{"formula": "NbRh5In4", "sg": "P4/mmm", "xc": "DFT (r2SCAN)", "lattice parameter along the a axis [Å]": 3.063, "unit-cell parameter c [Å]": 17.40, "mass per unit volume [g cm⁻³]": 10.85, "average distance from each atom to its closest neighbor [Å]": 2.769, "minimum interatomic distance [Å]": 2.767}
{"formula": "CdPo", "sg": "F-43m", "case": "lithium-on-cadmium substitution (LiCd), 1/16 substitution", "xc": "DFT (r2SCAN)", "lattice parameter along the a axis [Å]": 6.722, "mean distance between the dopant and its 4 nearest neighbours [Å]": 2.807, "relative change in volume per atom [%]": -1.331}
{"formula": "Cu4ScLa", "sg": "P6/mmm", "xc": "DFT (r2SCAN)", "lattice parameter along the a axis [Å]": 4.257, "unit-cell parameter c [Å]": 6.886, "mass per unit volume [g cm⁻³]": 6.732, "average distance from each atom to its closest neighbor [Å]": 2.643, "Cu–neighbour distance averaged over the 7 closest atoms [Å]": 2.644}
{"formula": "MoLa2MgO6", "sg": "R-3", "case": "scandium-on-lanthanum substitution (ScLa), 1/6 substitution", "xc": "DFT (r2SCAN)", "lattice parameter along the a axis [Å]": 5.617, "unit-cell parameter c [Å]": 13.61, "mean distance between the dopant and its 3 nearest neighbours [Å]": 2.112, "relative change in volume per atom [%]": -1.240}
{"formula": "GaInCa2N2", "sg": "P4mm", "xc": "DFT (r2SCAN)", "lattice parameter along the a axis [Å]": 3.610, "unit-cell parameter c [Å]": 7.871, "mass per unit volume [g cm⁻³]": 4.737, "average distance from each atom to its closest neighbor [Å]": 2.105, "mean nearest-neighbour (NN) separation for nitrogen [Å]": 1.961}
{"formula": "Zn2SnSe4", "sg": "P-42m", "xc": "DFT (r2SCAN)", "lattice parameter along the a axis [Å]": 5.668, "unit-cell parameter c [Å]": 5.569}
{"formula": "Al2Ti7HfN6", "sg": "P3m1", "xc": "DFT (r2SCAN)", "lattice parameter along the a axis [Å]": 3.007, "unit-cell parameter c [Å]": 23.60}
{"formula": "CuRh4Sr2Sb3", "sg": "C222", "xc": "DFT (PBEsol)", "lattice parameter along the a axis [Å]": 6.117, "cell length b [Å]": 6.123, "unit-cell parameter c [Å]": 10.89}
{"formula": "SiS2", "sg": "P21/c", "case": "In substituting for Si, 6.25% In", "xc": "r²SCAN+D3(BJ)", "lattice parameter along the a axis [Å]": 6.249, "cell length b [Å]": 7.779, "unit-cell parameter c [Å]": 5.889, "mean distance between the dopant and its 4 nearest neighbours [Å]": 2.457, "relative change in volume per atom [%]": 1.215}
{"formula": "Ga5In3Se4S4", "sg": "P3m1", "case": "iodine-on-selenium substitution (ISe) (site 4 of 4), 1/12 substitution", "xc": "r²SCAN+D3(BJ)", "lattice parameter along the a axis [Å]": 3.785, "unit-cell parameter c [Å]": 32.37, "mean distance between the dopant and its 3 nearest neighbours [Å]": 2.782, "relative change in volume per atom [%]": 1.366}
{"formula": "Au2InAl3", "sg": "P-4m2", "xc": "DFT (r2SCAN)", "lattice parameter along the a axis [Å]": 4.359, "unit-cell parameter c [Å]": 6.129}
{"formula": "FeSc2C2", "sg": "C2/m", "xc": "DFT (PBEsol)", "lattice parameter along the a axis [Å]": 10.14, "cell length b [Å]": 4.606, "unit-cell parameter c [Å]": 6.203}
{"formula": "TaRh6Pt5", "sg": "Cmmm", "xc": "DFT (r2SCAN)", "lattice parameter along the a axis [Å]": 3.894, "cell length b [Å]": 11.64, "unit-cell parameter c [Å]": 7.737}
{"formula": "Al4PtSi", "sg": "P4/mmm", "xc": "DFT (r2SCAN)", "lattice parameter along the a axis [Å]": 4.243, "unit-cell parameter c [Å]": 5.793}
{"formula": "HfO2", "sg": "Pbcn", "case": "fluorine-on-oxygen substitution (FO), 1/16 substitution", "xc": "DFT (r2SCAN)", "lattice parameter along the a axis [Å]": 4.868, "cell length b [Å]": 5.803, "unit-cell parameter c [Å]": 5.280, "mean distance between the dopant and its 3 nearest neighbours [Å]": 2.231, "relative change in volume per atom [%]": 1.421}
{"formula": "K5H4F", "sg": "Immm", "case": "oxygen-on-fluorine substitution (OF), 1/5 substitution", "xc": "hybrid DFT (HSE06)", "lattice parameter along the a axis [Å]": 3.974, "cell length b [Å]": 5.606, "unit-cell parameter c [Å]": 19.79, "mean distance between the dopant and its 6 nearest neighbours [Å]": 2.802, "relative change in volume per atom [%]": 0.582}
{"formula": "Ga6Ag", "sg": "P4/mmm", "case": "tin-on-gallium substitution (SnGa) (12-fold site), 1/24 substitution", "xc": "DFT (r2SCAN)", "lattice parameter along the a axis [Å]": 4.037, "mean distance between the dopant and its 12 nearest neighbours [Å]": 3.004, "relative change in volume per atom [%]": 2.425}
{"formula": "PdSO4", "sg": "C2/c", "case": "phosphorus-on-oxygen substitution (PO) (site 2 of 2), 1/32 substitution", "xc": "DFT (PBEsol)", "lattice parameter along the a axis [Å]": 7.267, "cell length b [Å]": 6.615, "unit-cell parameter c [Å]": 7.517, "mean dopant–nearest-neighbour distance [Å]": 2.145, "relative change in volume per atom [%]": 1.864}
{"formula": "Pd6Ca2Si", "sg": "R-3m", "xc": "DFT (PBEsol)", "lattice parameter along the a axis [Å]": 5.923, "unit-cell parameter c [Å]": 15.14, "mass per unit volume [g cm⁻³]": 8.085, "average distance from each atom to its closest neighbor [Å]": 2.444, "minimum interatomic distance [Å]": 2.293}
{"formula": "SnZnCu2S4", "sg": "P-42c", "case": "aluminum-on-tin substitution (AlSn), 1/4 substitution", "xc": "DFT (r2SCAN)", "lattice parameter along the a axis [Å]": 5.373, "unit-cell parameter c [Å]": 10.79, "mean distance between the dopant and its 4 nearest neighbours [Å]": 2.277, "relative change in volume per atom [%]": -1.811}
{"formula": "Bi2Ba2O2Se3", "sg": "C2/m", "case": "magnesium-on-bismuth substitution (MgBi), 1/6 substitution", "xc": "DFT (r2SCAN)", "lattice parameter along the a axis [Å]": 14.02, "cell length b [Å]": 4.146, "unit-cell parameter c [Å]": 9.989, "mean dopant–nearest-neighbour distance [Å]": 1.905, "relative change in volume per atom [%]": -1.618}
{"formula": "Sn3PbTe4", "sg": "Cmmm", "case": "indium-on-tin substitution (InSn) (site 1 of 2), 1/12 substitution", "xc": "DFT (r2SCAN)", "lattice parameter along the a axis [Å]": 9.040, "cell length b [Å]": 12.81, "unit-cell parameter c [Å]": 4.531, "mean distance between the dopant and its 6 nearest neighbours [Å]": 3.161, "relative change in volume per atom [%]": -0.544}
{"formula": "Li2MgIrO4", "sg": "P2/m", "xc": "DFT (r2SCAN)", "lattice parameter along the a axis [Å]": 5.046, "cell length b [Å]": 3.062, "unit-cell parameter c [Å]": 5.079}
{"formula": "Ni2TiSi3", "sg": "I4/mmm", "xc": "DFT (r2SCAN)", "lattice parameter along the a axis [Å]": 3.710, "unit-cell parameter c [Å]": 23.17, "mass per unit volume [g cm⁻³]": 5.197, "average distance from each atom to its closest neighbor [Å]": 2.299, "minimum interatomic distance [Å]": 2.169}